Computed values

kagome CoSn(10-10) grown on tetragonal AgGaS2(110) / r2SCAN+rVV10 / shortest distance across 2.21 Å / interface dipole -0.566 eV
bcc Na(110) grown on hexagonal Pd2Si(10-10) / r2SCAN+rVV10 / shortest distance across 2.79 Å / contact potential -1.78 eV
I4/mmm Gd2BiO2(101) on P21/c La2SiO5(100) / r2SCAN+rVV10 / shortest distance across 2.34 Å / interface dipole 1.03 eV
fcc Pb(100) grown on tetragonal AgLaOS(103), lattice match 2 / r2SCAN+rVV10 / shortest distance across 2.38 Å / interface dipole 0.0124 eV
rock-salt LiF(100) grown on cubic Si(111), lattice match 2 / r2SCAN+rVV10 / shortest distance across 1.80 Å
Fm-3m Ag(111) on R-3m NaYS2(0001), fit 2 / r2SCAN+rVV10 / shortest distance across 2.86 Å / interface dipole 1.64 eV
tetragonal CdSiAs2(110) grown on cubic Si(111) / r2SCAN+rVV10 / shortest distance across 2.34 Å
monoclinic Ta6S(10-1) grown on cubic Si(110) / r2SCAN+rVV10 / shortest distance across 2.34 Å / interface dipole -0.953 eV